First-principles data

WMoTe4, sheet by PBEsol → heat of formation -0.17 eV/atom
TaNb3P4 in #25 by PBE → heat of formation -1.02 eV/atom
RuBi2FeO6 in C2/m by SCAN (remark: doubtful: it includes the strain energy of another functional's geometry) → heat of formation -1.10 eV/atom
Sb2Se8I in #97 by PBE → heat of formation 0.05 eV/atom
SnGeTe2 in #166 by PBE → heat of formation -0.17 eV/atom
CoNi2Mn in #10 by optB88-vdW (remark: doubtful: it includes the strain energy of another functional's geometry) → heat of formation 0.04 eV/atom
Hf3SiO8 in #121 by SevenNet-0 (machine-learned potential) → heat of formation -3.35 eV/atom
caesium bromide in #194 by PBEsol → heat of formation -1.87 eV/atom [experiment: CsBr (Pm-3m): formation enthalpy = -97.5 kcal/mol (single crystal, 298 K)]
Ga3InO6 in #146 by PBEsol (remark: doubtful: it includes the strain energy of another functional's geometry) → heat of formation -1.83 eV/atom
PbGeO4 in #65 by PBE → heat of formation -1.09 eV/atom
rock-salt SiC in Fm-3m by rSCAN (remark: doubtful: it includes the strain energy of another functional's geometry) → heat of formation 0.47 eV/atom [experiment: SiC (phase not stated): formation enthalpy = -15 kcal/mol, or -0.325 eV/atom (298 K)]
BaAl2TiO6 in #155 by r2SCAN → heat of formation -2.99 eV/atom
HfZr2N3 in P-6m2 by AM05 (remark: doubtful: it includes the strain energy of another functional's geometry) → heat of formation -2.01 eV/atom
CoPt2NiAl4 in #6 by PBEsol → heat of formation -0.78 eV/atom
Ba2AlNbO6 in P4/mmm by PW91 (remark: doubtful: it includes the strain energy of another functional's geometry) → heat of formation -2.90 eV/atom
AlB2-type ThNi2 by rVV10 → heat of formation -0.46 eV/atom
rhombohedral barium bismuth oxide by MACE-MPA-0 (machine-learned potential) → heat of formation -1.98 eV/atom
Mn2SiTeO7 in #8 by PBEsol → heat of formation -1.74 eV/atom
Cs3SbAsCl9 in #156 by PBE → heat of formation -1.42 eV/atom
Y5Co2In4 in #55 by PBE → heat of formation -0.45 eV/atom
InGaNAs in #160 by SevenNet-0 (machine-learned potential) → heat of formation 0.18 eV/atom
Ti3S2Se2Te2 in #12 by PET-MAD-S 1.6 (machine-learned potential) (remark: doubtful: it includes the strain energy of another functional's geometry) → heat of formation -1.23 eV/atom
CuCdSn2O6 in #146 by PBE → heat of formation -1.23 eV/atom
HfWMo2N4 in P2/m by SevenNet-l3i5 (machine-learned potential) → heat of formation -0.62 eV/atom
Ca2CdZnO4 in #123 by PBE+D3(BJ) → heat of formation -2.11 eV/atom
Cs4PbCTe in R3m by PBE → heat of formation 0.03 eV/atom
Al5P3As2 in #119 by PBE+D3 (remark: doubtful: it includes the strain energy of another functional's geometry) → heat of formation -0.57 eV/atom
Y3Sc2InN6 in #156 by r2SCAN → heat of formation -1.70 eV/atom
HgZnTe2 in #166 by PBEsol → heat of formation -0.11 eV/atom
LiNi2Si in P63/mmc by SevenNet-l3i5 (machine-learned potential) → heat of formation -0.41 eV/atom
Hf2SiNb2N5 in #71 by SevenNet-0 (machine-learned potential) → heat of formation -1.01 eV/atom
MgSn3 in #194 by PET-OMAD-S (machine-learned potential) → heat of formation -0.07 eV/atom